Computed values

crystal & space group & case & method & remark & result \\
\hline
Mo & Im-3m & Ru-Cl pair (Ru on Mo's site and Cl on Mo's site), 108-site supercell, 3.06 Å apart, on lattice sites 2.73 Å apart, sharing no host neighbours & r2SCAN meta-GGA & - & shortest chlorine-molybdenum distance 2.49 Å; displacement of Cl from the ideal lattice site 0.38 Å \\
hexagonal boron nitride & - & O_N center, spin magnetic moments of 0 and 1 μB in charge states +1 and 0, respectively & r2SCAN meta-GGA & from an extrapolated curve; such barriers missed their lab check, and real ones can be far lower & classical electron-capture energy barrier from the crossing of the configuration-coordinate curves, initial charge +1 0.04 eV; electron capture barrier from Marcus theory (initial charge state +1) 0.08 eV; Marcus hole-capture barrier, q = 0 1.65 eV \\
InAl3P4 & P-43m & vanadium (V, which isn't a vacancy) on In's site, an ordered alloy & HSE06 hybrid DFT & this method missed its lab check on levels & PL FWHM (300 K, hole capture, initial charge -1) 0.26 eV \\
ferroelectric Pca2_1 HfO₂(001) film sandwiched between W(110) electrodes under short-circuit conditions & - & 8 cation planes thick, bcc W strained to fit the film, abrupt single-domain model, polarization counted from cubic fluorite, with 1/2 O removed for each outermost cation at its top interface & LDA on r2SCAN+rVV10 geometries & not checked against measurements & difference in average electron barrier height of the two interfaces (polarization up minus down) -0.46 eV; net energy change on reversing the polarization from down to up 0.19 J/m^2 \\
lone rhodium adatom at a B step on Rh(111) whose edge has indium in every second site & - & - & transition-state theory on RPBE with PBEsol's prefactor & the same calculation in r2SCAN+rVV10 missed its lab check on barriers; the adatom is metastable, as it's lower once it enters or rearranges the surface; the added element's arrangement is assumed; the prefactor is assumed, and may be tenfold off & rate constant k(25 °C) per path for descent of the step by the exchange mechanism 1e+09 s⁻¹; rate constant k(100 °C) per path for descent of the step by the exchange mechanism 4.7e+09 s⁻¹; rate constant k(250 °C) per path for descent of the step by the exchange mechanism 2.7e+10 s⁻¹; rate constant k(400 °C) per path for descent of the step by the exchange mechanism 7.2e+10 s⁻¹ \\
product complex for the gas-phase ligand-exchange reaction MoBr₄ + AlI₃ → MoBr₃I + AlBrI₂ & - & 2S+1 = 3 & ωB97X-D3(BJ) & - & length of the Mo–Br bond that is cleaved in the reaction 2.68 Å; bond order (Mayer) of the Mo–Br bond broken on going from reactants to products 0.57; length of the Al–I bond that is cleaved in the reaction 4.46 Å; bond order (Mayer) of the Al–I bond broken on going from reactants to products 0.00; separation of the molybdenum and iodine atoms between which the reaction forms a bond 2.52 Å; molybdenum-iodine bond order from Mayer analysis for the bond that the reaction forms 1.39 \\
monoclinic zirconium(IV) oxide & - & Mg_Zr center, spin magnetic moments of 1 and 0 μB in charge states +1 and 0, respectively & DD-r2SCAN & the same atoms are lower as another defect & mass-weighted atomic displacement between the relaxed +1 and 0 charge states 2.44 amu^½ Å; max. atomic displacement, +1/0 0.20 Å \\
adsorbate-free Co(0001) & - & surface Co atom (bonded to 9 Co, and to Co of the adsorbate; level with the adsorbate-free surface's top heavy atom; one of 3 alike) beside the adsorbed product of the step Co(C5H5)(CO)* → Co(C5H5)* + CO* (earlier: CoCp(CO)2 dissociates at its bond to CO), at a coverage of 1.19/nm² & r2SCAN ΔSCF on r2SCAN+rVV10 geometries & its lab check passed, but had no case like this; its calibration, in a metal, may not carry over; the product may have lower forms; about the mean of a spin-split line & Co 2p3/2 core-level binding energy relative to E_F (calibrated against one experimental peak) 778.57 eV \\
ZnF₂(110) with an extra ZnF₂ formula unit & - & reaction Zn(HCOO)2* → Zn(HCOO)2(g) at the added Zn atom (originally bonded to 5 F), 1.65 nm² supercell & RPBE//r2SCAN+rVV10 & not checked against measurements & E_des of the etch product 0.76 eV \\
amorphous HfO₂ bearing 6.7 OH groups per square nanometer & - & surface Hf atom (bonded to 6 O, and to O of the adsorbate; 3.3 Å below the adsorbate-free surface's top heavy atom) beside intact adsorbed tBuOH, at a coverage of 0.84/nm² & PBEsol ΔSCF on r2SCAN+rVV10 geometries & its lab check passed, but had no case like this; one small patch, and a learned potential made the glass; its calibration, in a metal, may not carry over; less sure for a transition metal in a compound & Hf 4f7/2 binding energy (referenced to the vacuum level of the adsorbate-free surface, calibrated to one measured line) 20.46 eV \\
heavily Zn-doped Si₃Ge (P-4m2) with 6.25% substitution on the Ge sublattice (7.5×10²⁰ cm⁻³) & - & chemically ordered alloy, periodic neutral impurities, r2SCAN lattice of the undoped host, spin-orbit coupling neglected & r2SCAN meta-GGA & the same calculation in HSE06 missed its lab check; the band is ill-defined at some k-points & optical m* for p-type carriers 0.400 mₑ; bare plasma frequency ω_p 2.28 eV \\
amorphous In-Zn oxide (In:Zn = 1:5) & - & O atom (neighbours Zn at 1.92 Å (which has 4 O), Zn at 1.95 Å (3 O), Zn at 2.04 Å (4 O), Zn at 2.08 Å (4 O); 3.32 Å from the defect) at an O vacancy (charge 0; the missing O was bonded to 1 In and 3 Zn; nearest metals Zn at 1.7 Å, In at 1.8 Å, Zn at 2.1 Å, Zn at 2.2 Å and Zn at 3.2 Å) & r2SCAN with a full core hole & such values missed their lab check; a learned potential made the glass; includes a lasting rearrangement of the glass & O K-edge onset energy relative to that of the same atom in the defect-free cell -0.39 eV; change in oxygen K-edge X-ray absorption centroid energy from that of the same atom without the defect 0.17 eV \\
SiC & P63mc & Cr on Si's site at the C core of the basal 90° Shockley partial, 4H polytype, Burgers vector 1/3⟨1-100⟩, line along ⟨11-20⟩, glide plane (0001), core structure: glide set, with the single-period reconstruction, one defect per 12.3 Å of line & HSE06 on r2SCAN geometries & the same calculation in r2SCAN missed its lab check in Si & defect–dislocation binding energy for q = 0, positive for attraction 1.00 eV; defect–dislocation binding energy for q = -1, positive for attraction 1.08 eV \\
the reaction Ta(CH3O)4N* → Ta(CH3O)4* + N* on N-terminated ε-TaN(10-11) & - & - & r2SCAN+rVV10//rev-vdW-DF2 & the same calculation in rev-vdW-DF2 missed its lab check; the saddle has no imaginary mode on a rigid slab; the barrier may be too low, as DFT didn't follow the whole path & transition-state energy relative to the adsorbed reactant 0.79 eV \\
titanium(IV) oxide (TiO₂) & I4₁/amd & anatase, (011)[100] shear, remaining stresses relaxed to zero & r2SCAN meta-GGA & - & strain normal to the shear plane at 1.4% shear strain 0.0 %; strain normal to the shear plane at 3.5% shear strain 0.0 %; strain normal to the shear plane at 7% shear strain -0.2 %; strain normal to the shear plane at 10.5% shear strain -0.3 %; strain normal to the shear plane at 12.2% shear strain -0.5 %; strain normal to the shear plane at 14% shear strain -0.7 % \\
reaction Ru(CH2CHCHCH2)(PhEt)* → Ru(CH2CHCCH2)(PhEt)* + H* on Ru(10-15) precovered with 5.9 NH per nm² & - & 1.69 nm² cell, PhEt: ethylbenzene & r2SCAN+rVV10//rev-vdW-DF2 & the same calculation in rev-vdW-DF2 missed its lab check on clean surfaces' barriers; the layer rearranges into a higher form than its reference, and a lower one may exist; the search may have missed a lower arrangement of the layer; it binds differently on the clean surface & ΔE_TS relative to the clean surface (gas-phase reference for both) 2.90 eV \\